{"formula": "Te3Se", "sg": "P3121", "xc": "r²SCAN+rVV10", "net spin moment [μB/atom]": 0.0}
{"formula": "tetradymite-type Sb2Te2Se", "sg": "R-3m", "xc": "r²SCAN+rVV10", "ρ [g/cm³]": 6.18, "signed distance to the hull of all other phases (positive above) [meV atom⁻¹]": -12, "crystal binding energy relative to isolated atoms [eV atom⁻¹]": 2.86}
{"formula": "K4LiMgTaNiAs4", "sg": "I222", "xc": "r²SCAN", "rigidity modulus [GPa]": 19, "Young's modulus [GPa]": 48}
{"formula": "cubic Be4CuSi", "sg": "F-43m", "xc": "GGA-PBEsol", "ρ [g/cm³]": 3.80, "signed distance to the hull of all other phases (positive above) [meV atom⁻¹]": 166, "D(EF) [per eV per atom]": 0.21}
{"formula": "orthorhombic CaNaCsI3Br", "sg": "Pnma", "xc": "mBJ", "band gap calculated with the modified Becke–Johnson potential [eV]": 4.30}
{"formula": "orthorhombic TiCoCs4O6", "sg": "Amm2", "xc": "r²SCAN+U", "maximum local moment m_max [Bohr magnetons]": 2.93, "magnetization [T]": 0.00, "magnetic energy difference ΔE = E_other − EFM (lowest-energy other order) [meV per magnetic atom]": -3}
{"formula": "orthorhombic BeCs2GeTe4", "sg": "Fddd", "xc": "r²SCAN+rVV10", "ρ [g/cm³]": 4.59, "signed distance to the hull of all other phases (positive above) [meV atom⁻¹]": 34, "crystal binding energy relative to isolated atoms [eV atom⁻¹]": 3.12}
{"formula": "monoclinic AlInSe3", "sg": "Cm", "xc": "r²SCAN+rVV10", "formation energy [eV atom⁻¹]": -0.8}
{"formula": "ReO3-type HfCaF6", "xc": "r²SCAN", "remark": "without LO-TO splitting", "highest phonon wavenumber at q = 0 (without LO–TO splitting) [cm-1]": 643}
{"formula": "rhombohedral AlGa2O4", "sg": "R3m", "xc": "r²SCAN", "computed band-gap energy [eV]": 2.5}
{"formula": "monoclinic WV2O8", "sg": "Cm", "case": "(001) face", "xc": "r²SCAN+rVV10", "remark": "may be polar", "surface energy γ [J m⁻²]": 0.4}
{"formula": "orthorhombic Al3Ga2P3Se3", "sg": "Pmc2_1", "case": "(010) face", "xc": "r²SCAN", "surface energy γ [J m⁻²]": 0.5}
{"formula": "tetragonal beryllium silicate (Be2SiO4)", "sg": "I-42d", "xc": "r²SCAN, quasi-harmonic to first order", "mean linear thermal expansion coefficient at 300 K from r2SCAN [10⁻⁶/K]": 3.8, "average linear thermal expansion coefficient from 300 to 1000 K calculated with r2SCAN [10⁻⁶/K]": 6.4, "mode-averaged Grüneisen parameter at 300 K calculated with the r²SCAN functional": 0.81, "αV BT (300 K, r²SCAN) [MPa/K]": 2.26, "expt.": "Be2SiO4 (phenacite, R-3): linear thermal expansion coefficient = 6.4 10⁻⁶/K, Grüneisen parameter = 1.02 (high-temperature limit, thermal expansion)"}
{"formula": "cubic barium chloride", "sg": "Fm-3m", "xc": "r²SCAN+rVV10", "incompressibility [GPa]": 34, "expt.": "BaCl2 (Pnma): bulk modulus = 47.2 GPa"}
{"formula": "cubic Rh2ZnSe4", "sg": "Fd-3m", "case": "(111) face", "xc": "r²SCAN+rVV10", "surface energy γ [J m⁻²]": 1.0}
{"formula": "trigonal Hf2ScC2", "sg": "P-3m1", "xc": "r²SCAN+D4", "rigidity modulus [GPa]": 82.8, "Young's modulus [GPa]": 208}